Simulation summary

Q: What does DFT (PBEsol) give for LiAg$_{7}$O$_{4}$ [C2/m, No. 12]?
A: The unit-cell edge length a is 6.384 Å, the c is 9.133 Å, the ρ is 6.925 g/cm³, the average nearest-neighbour interatomic distance is 1.973 Å and the interaxial angle β in the conventional cell is 90.83 degrees.

Q: What does RPBE give for SnGeO4 [Pmn21]?
A: The conduction-band effective mass is 0.18 m₀.

Q: What does PET-OMat-S+D3(BJ) (machine-learned potential) give for SiSSe [P3m1, No. 156]?
A: The Hill-averaged shear modulus G$_{H}$ is 22.97 GPa, the isotropic Young's modulus in the Voigt–Reuss–Hill (VRH) scheme is 59.03 GPa, the C$_{11}$ is 158.4 GPa, the C$_{12}$ is 42.45 GPa, the C$_{13}$ is 20.25 GPa and the C$_{33}$ is 36.63 GPa.

Task: estimate the HSE06@PBE result for a sheet of SiP (both in-plane lattice constants changed by -2%).
Answer: theoretical E$_{gap}$ 2.58 eV